Computed values

ordered Mg0.75Hg0.25Te (space group P-43m, No. 215) ([001] axis strained uniaxially by +3%) was studied in hybrid DFT (HSE06) (remark: without LO-TO splitting), where its maximum zone-center phonon frequency (no LO-TO splitting) equals 269 1/cm.

L12 Au3Ni (space group Pm-3m) was studied in DFT (r2SCAN) (remark: without LO-TO splitting), where its maximum zone-center phonon frequency (no LO-TO splitting) equals 167 1/cm.

LiLaSTe (space group P3m1, No. 156) was studied in HISS (remark: without LO-TO splitting), where its maximum zone-center phonon frequency (no LO-TO splitting) equals 367 1/cm.

LiPtH (space group P4/mmm) was studied in BEEF-vdW (remark: without LO-TO splitting), where its maximum zone-center phonon frequency (no LO-TO splitting) equals 914 1/cm.

Hf3GeO8 (space group Immm, No. 71) was studied in DFT-PBEsol (remark: without LO-TO splitting), where its maximum zone-center phonon frequency (no LO-TO splitting) equals 804 1/cm.

Within r2SCAN+rVV10, MoPt2S6 (space group C2/m, No. 12) (remark: without LO-TO splitting) is found to have a maximum zone-center phonon frequency (no LO-TO splitting) of 351 1/cm.

HfAl7 (space group Fm-3m) was studied in hybrid DFT (HSE06) (remark: without LO-TO splitting), where its maximum zone-center phonon frequency (no LO-TO splitting) equals 340 1/cm.

RuRhAl (space group Cmcm) (on the lattice of RuCoAl) was studied in DFT (r2SCAN) (remark: without LO-TO splitting), where its maximum zone-center phonon frequency (no LO-TO splitting) equals 403 1/cm.